First-principles data

Formula; Symmetry; Functional; Result
Br8CrK3Rb3; No. 12; r2SCAN+U+rVV10; "electron density of states mass 5.4 m_e; effective density of conduction states at 300 K 3.2e+20 per cm³; distance to the next conduction band of its spin 1.31 eV; distance to the conduction bottom of the other spin 1.54 eV; hole mass 24 m_e; hole density of states mass 7.2 m_e"
Au2Bi5Sr5; No. 12; r2SCAN+rVV10; "electrons per atom (filled shells, Au 5d) 9.8; band centre from the Fermi level (filled shells, Au 5d) -4.80 eV; electrons per atom (filled shells, Bi 6s) 1.8; band centre from the Fermi level (filled shells, Bi 6s) -10.91 eV; electrons per atom (filled shells, Bi 6p) 4.3; band centre from the Fermi level (filled shells, Bi 6p) -2.22 eV"
Na2CaZnBi2; Pmc21; r2SCAN+rVV10; "interband ε2 (3 eV) 18; interband ε2 (5 eV) 5.6"
CuF6GaK; No. 62; r2SCAN+U; "mean Bader charge (K) 0.92 e; mean Bader charge (Cu) 1.47 e; mean Bader charge (Ga) 2.20 e; mean Bader charge (F) -0.77 e"
cesium pentatitanate; No. 12; r2SCAN meta-GGA; "electrons per atom (filled shells, Cs 5p) 5.9; band centre from the valence band top (filled shells, Cs 5p) -6.35 eV; electrons per atom (filled shells, Ti 3d) 2.0; band centre from the valence band top (filled shells, Ti 3d) -2.68 eV; electrons per atom (filled shells, O 2p) 4.9; band centre from the valence band top (filled shells, O 2p) -1.94 eV"
CaAg8Ga4; I4/mmm; r2SCAN meta-GGA; "colour CIELAB (L*) 89; colour CIELAB (a*) -1; colour CIELAB (b*) 3; colour CIELAB (C*) 3"
Cu2Hf3Pt; No. 164; r2SCAN meta-GGA; volume 17.3 Å³ per atom
Co2CrZn; No. 123; r2SCAN meta-GGA; formation energy 0.11 eV per atom
Fe2I8Rb3; No. 1; r2SCAN+U+rVV10; "electron density of states mass 5.0 m_e; effective density of conduction states at 300 K 2.8e+20 per cm³; distance to the next conduction band of its spin 0.03 eV; hole mass 15 m_e; hole density of states mass 8.3 m_e; effective density of valence states at 300 K 6e+20 per cm³"
Li6MoN4; No. 137; r2SCAN meta-GGA; electron effective mass 2.10 electron masses
LiUO2(PO4)·4H2O; No. 85; HSE06 hybrid DFT; "calculated least direct gap 4.86 eV; calculated band gap with spin-orbit coupling 4.55 eV; calculated least direct gap with spin-orbit coupling 4.55 eV"
AgAu2Ba6Ir; No. 146; r2SCAN meta-GGA; "electrons per atom (filled shells, Ba 5p) 6.0; band centre from the Fermi level (filled shells, Ba 5p) -14.18 eV; electrons per atom (filled shells, Ir 5d) 8.9; band centre from the Fermi level (filled shells, Ir 5d) -1.84 eV; electrons per atom (filled shells, Ag 4d) 9.9; band centre from the Fermi level (filled shells, Ag 4d) -4.89 eV"
CaIn4Pd; No. 63; r2SCAN meta-GGA; resistivity times mean free path along worst axis 21.1 ×10⁻¹⁶ Ω m²
BBiO4Sr; No. 12; r2SCAN meta-GGA; calculated band gap 3.31 eV
CrMnP; No. 189; r2SCAN meta-GGA; magnetic moment 0.03 μB per atom
CdCl2O2Pb2; No. 12; r2SCAN+rVV10 shifted to the HSE06 gap; "refractive index at long wavelengths 2.13; electronic permittivity 4.54; refractive index at 589 nm 2.21; birefringence at long wavelengths 0.057; birefringence at 589 nm 0.056; Abbe number 20"